DFT results

unsaturated Ge bond with Ge_2Si back-bonds near the SiO$_{2}$/Si$_{0.25}$Ge$_{0.75}$(001) interface, Si$_{0.25}$Ge$_{0.75}$ being strain-free, 0.5 Å into the Si0.25Ge0.75 from interface 2, total charge 0, reaction: Ge-H + H2O → Ge-OH + H2 by r2SCAN+rVV10 (remark: one path at one site in one model; the products have a lower arrangement; not checked against measurements) -> activation energy of the reverse reaction 1.03 eV, E$_{FS}$ − E$_{IS}$ 1.04 eV
hydroxylated bixbyite Y2O3(111), with 3.1 bridging OH per nm², reaction OH* + MeSO3H → O3SMe* + H2O (surface group's replacement), 1.94 nm² cell by RPBE//r2SCAN+rVV10 (remark: not checked against measurements; a barrierless path may exist; a higher saddle may lie on the way; a lower path may exist; the product isn't quite the equation's; the saddle covers only a later part of the step; the saddle covers only part of the step; the saddle may be that of another motion) -> reverse barrier from the adsorbed products 0.60 eV
a regular O atom near the interface of amorphous SiO2 on rutile SnO2(101), 3.7 Å into the amorphous SiO2 from interface 1, total charge +1, reaction: O-H → H on another O, sought towards the channel's middle by r²SCAN (remark: one path at one site in one model; a higher saddle may be missing; not checked against measurements) -> activation energy of the reverse reaction 1.19 eV
hydroxylated wurtzite ZnO(10$\bar{1}$0) with 3.0 terminal OH, 3.0 bridging OH and 3.0 H$_{2}$O per nm², reaction O-H* + ZrCp(NMe2)3 → O-Zr(C5H5)(NMe2)2* + HNMe2 (first ligand exchange), 1.34 nm² surface cell by rev-vdW-DF2//r2SCAN+rVV10 (remark: r2SCAN+rVV10 missed its lab check on barriers; a higher saddle may lie on the way; the saddle covers only a later part of the step; the saddle covers only part of the step; the saddle may be that of another motion) -> reverse barrier from the adsorbed products 0.70 eV
Si(100)-(2×1), with one Cl on each dimer atom, etch step (*Si)2(*SiCl)SnCl + Cl2(g) → (*Si)2SnCl2 + *SiCl2 (Cl2 breaking the Sn-Si dimer bond; Sn in place of the reacting Si atom), 1.18 nm² cell by rev-vdW-DF2//r2SCAN+rVV10 (remark: r2SCAN+rVV10 missed its lab check on barriers; a lower path may exist; a spin crossing wasn't calculated; a state is metallic, and so sensitive to the k-mesh; its electronic state is in doubt; other bonds change too; the product isn't quite the equation's) -> activation energy of the reverse reaction 2.51 eV
AlN(0001) with 3 OH + 1 H$_{2}$O per four top-layer Al atoms, one on each, etch step *Al + *OH + HBr(g) → *Al-Br + H2O(g) (HBr turning OH into H2O), 1.00 nm² surface cell by RPBE//r2SCAN+rVV10 (remark: not checked against measurements; a higher saddle may lie on the way; other bonds change too; the polar slab has an unscreened field; the saddle covers only a later part of the step; the saddle covers only part of the step; the saddle may be that of another motion; the surface is metastable, as it has a lower form) -> reverse barrier from the adsorbed products -0.19 eV
Ge(110) surface with all other surface sites capped by H, reaction GeH3* + H* → GeH2* + H2(g) (elimination from an adsorbed fragment; the group's H leaves with the other site's H) at two bonded surface atoms (Ge-GeH3 and Ge-H), 1.36 nm² surface cell by RPBE//r2SCAN+rVV10 (remark: not checked against measurements; other bonds change too) -> reverse barrier from the adsorbed products 0.60 eV
clean GaN(10$\bar{1}$0), etch step *GaCl + Cl2(g) → *GaCl-Cl + Cl (on 1 N), where Cl is shared with Ga (Cl2 splitting its Cl-Cl bond; once the site has reacted with 1 Cl2), 0.99 nm² surface cell by rev-vdW-DF2//r2SCAN+rVV10 (remark: not checked against measurements; a barrierless path may exist; a higher saddle may lie on the way; a lower path may exist; other bonds change too; the product is barely a minimum; the product isn't quite the equation's; the saddle covers only a later part of the step; the saddle covers only part of the step) -> E$_{a}$,rev 0.01 eV
α-cristobalite SiO2(101) with 4.9 single silanols per nm², reaction O-H* + SiMe3Cl + NH3 → O-SiMe3* + NH3·HCl (first ligand exchange), 1.63 nm² cell by rev-vdW-DF2//r2SCAN+rVV10 (remark: r2SCAN+rVV10 missed its lab check on barriers; a higher saddle may lie on the way; the saddle covers only a later part of the step; the saddle covers only part of the step) -> reverse barrier from the adsorbed products 1.23 eV
bare GaAs(110), etch step *GaBr + Br2(g) → *GaBr-Br + Br (on 1 As), where Br is shared with Ga (Br2 splitting its Br-Br bond; once the site has reacted with 1 Br2), 1.35 nm² cell by HSE06-D3(BJ)//r2SCAN+rVV10 (remark: not checked against measurements; a barrierless path may exist; a higher saddle may lie on the way; a lower path may exist; the molecule first splits at other atoms; the saddle covers only a later part of the step; the saddle covers only part of the step) -> activation energy of the reverse reaction 0.17 eV
Si dangling bond (backed by two N and one O) near the interface of SiO2 on Si3N4, 0.7 Å into the amorphous Si3N4 from interface 2, total charge +1, reaction: Si-H → bare Si + H on a nearby anion by HISS (remark: one path at one site in one model; not checked against measurements) -> activation energy of the reverse reaction 2.58 eV
hydroxylated anatase TiO$_{2}$(001) (4.7 terminal OH nm⁻²), reaction O-Ti(NEtMe)3* + H2O → O-Ti(NEtMe)2(OH)* + HNEtMe (co-reactant's ligand exchange; following O-H* + Ti(NEtMe)4 → O-Ti(NEtMe)3* + HNEtMe; the grafted Ti is bonded to one O of the surface), 1.28 nm² surface cell by r2SCAN+rVV10 (remark: this method missed its lab check on barriers; a barrierless path may exist; a higher saddle may lie on the way; the saddle covers only a later part of the step; the saddle covers only part of the step; the starting surface has a lower form) -> E$_{a}$,rev (from an intermediate) 0.16 eV